Computed values

[PBE] Ga2B2PSb3 (R3m): cell volume per atom = 21.9 Å^3/atom